Simulation summary

formula; symmetry; system; method; remark; result
CoNi5Cu2; Pm, No. 6; -; DFT-LDA; -; net magnetic moment μ 0.50 μB per atom
SbSeI (antimony selenide iodide); P2_1/c, No. 14; neutral I_Se center, 36-atom cell, chemical potentials of the pure elements; PBE+D3(BJ); -; E_f 0.75 eV
CdZnSeTe; R3m, No. 160; -; r2SCAN meta-GGA; -; "calculated widest band gap in the vicinity of the Fermi level 0.472 eV; calculated HOMO-LUMO energy gap ΔEHL 0.472 eV"
La2SnS5; Pbam; Bi substituting for Sn, 1 in 4; PET-OMAD-S (machine-learned potential); -; energy of substitution 0.71 eV
GaAlNSb; P222_1, No. 17; -; MACE-MPA-0 (machine-learned potential); -; volume per atom 18.5 Å^3/atom
ordered Si0.5Ge0.25Sn0.25; P3m1, No. 156; In_Si center (next to 1 Ge and 3 Sn), In doping level: 12.5%; DFT-LDA; -; density of states within about 0.4 eV of the Fermi energy 0.161 states/eV per atom
TiInO3; R3c; -; SCAN; doubtful: it includes the strain energy of another functional's geometry; enthalpy of formation -2.44 eV per atom
TiWAl6; C2/m, No. 12; -; DFT (PBE); -; density of states within about 0.2 eV of the Fermi energy 0.247 states/eV per atom